| Crystal | Space group | System | Method | Remark | Electron affinity χ [eV] | measured |
|---|---|---|---|---|---|---|
| alpha-SnO | P4/nmm | atomically thin sheet, 4 monolayers | DFT-LDA | - | 4.18 | SnO (P4/nmm): electron affinity = 3.8 eV (printed film about 4 nm thick, UPS) |
| tetragonal ordered Hf₀.₅Ti₀.₅O₂ | I4̄m2 | (100)-oriented surface, 7.7 Å slab | DFT-LDA | - | 4.10 | - |
| InGaSeTe | - | neutral Se-on-Te antisite in a sheet, 36-atom cell | GGA-PBE | doubtful | 4.42 | - |
| chalcopyrite MgGeP₂ | - | (110)-oriented surface, 6.2 Å slab | HSE06@PBE | - | 4.51 | - |